{"formula": "hexagonal Ti", "sg": "P6_3/mmc", "case": "P(i) diffusion", "xc": "RPBE on rescaled r2SCAN geometries", "remark": "not checked against measurements; reaching this path from the most stable site may cost more", "migration energy for three-dimensional diffusion excluding zero-point energy [eV]": 1.09, "E_m for 3D diffusion (incl. r2SCAN ZPE) [eV]": 1.06}
{"formula": "IrO2", "sg": "P42/mnm", "case": "Ar migration by the interstitial mechanism", "xc": "PBEsol on rescaled r2SCAN geometries", "remark": "not checked against measurements; the small cell strains the saddle, raising its energy", "migration energy for three-dimensional diffusion excluding zero-point energy [eV]": 2.76, "E_m for 3D diffusion (incl. r2SCAN ZPE) [eV]": 2.75}
{"formula": "orthorhombic ZrSi2", "sg": "Cmcm", "case": "P(i) diffusion, at rest P takes a site of Si and pushes that atom out", "xc": "DFT (r2SCAN)", "remark": "not checked against measurements; a lower path may have been missed", "migration energy for three-dimensional diffusion excluding zero-point energy [eV]": 2.67, "zero-point-corrected energy barrier to three-dimensional migration [eV]": 2.68}
{"formula": "cubic RhAl", "sg": "Pm-3m", "case": "Ar(i) diffusion", "xc": "r2SCAN+rVV10 on rescaled r2SCAN geometries", "remark": "not checked against measurements; the small cell strains the interstitial, raising its energy; the small cell strains the saddle, raising its energy; a lower path may have been missed", "migration energy for three-dimensional diffusion excluding zero-point energy [eV]": 0.25, "E_m for 3D diffusion (incl. r2SCAN ZPE) [eV]": 0.24}
{"formula": "cubic Nb", "sg": "Im-3m", "case": "Cl(i) diffusion", "xc": "DFT (r2SCAN)", "remark": "not checked against measurements", "migration energy for three-dimensional diffusion excluding zero-point energy [eV]": 1.05, "zero-point-corrected energy barrier to three-dimensional migration [eV]": 1.03}
{"formula": "TaC", "sg": "Fm-3m", "case": "Ar migration by the interstitial mechanism, at rest Ar takes a site of C and pushes that atom out", "xc": "DFT (r2SCAN)", "remark": "not checked against measurements; the small cell strains the interstitial, raising its energy; the small cell strains the saddle, raising its energy; a lower path may have been missed", "migration energy for three-dimensional diffusion excluding zero-point energy [eV]": 3.53, "zero-point-corrected energy barrier to three-dimensional migration [eV]": 3.53}
{"formula": "hexagonal WC", "sg": "P-6m2", "case": "N(i) diffusion, at rest N takes a site of C and pushes that atom out", "xc": "DFT (r2SCAN)", "remark": "not checked against measurements; a lower path may have been missed", "migration energy for three-dimensional diffusion excluding zero-point energy [eV]": 2.54, "zero-point-corrected energy barrier to three-dimensional migration [eV]": 2.46}
{"formula": "cubic PtAl2", "sg": "Fm-3m", "case": "S(i) diffusion, at rest S takes a site of Pt and pushes that atom out", "xc": "DFT (r2SCAN)", "remark": "not checked against measurements; the lowest interstitial has a host atom off its site, which may take a high barrier to reach; in the undisturbed crystal it would dissolve less, bind to vacancies much more strongly and perhaps move faster", "migration energy for three-dimensional diffusion excluding zero-point energy [eV]": 2.29, "zero-point-corrected energy barrier to three-dimensional migration [eV]": 2.30}